Simulation summary

Crystal & System & Method & Remark & C_Q(⁷¹Ga) [MHz] \\
\hline
amorphous InGaZnO4 with a low mass density of 5.53 g cm⁻³ & Ga atom (bonded to 5 O; 3.92 Å from the defect) at an O vacancy (charge 0; the missing O was bonded to 3 In and 1 Ga; nearest metals In at 1.7 Å, Ga at 1.8 Å, In at 2.4 Å, In at 2.6 Å and Zn at 3.3 Å) & LAK on r2SCAN geometries & such values missed their lab check; a learned potential made the glass & 14.2 \\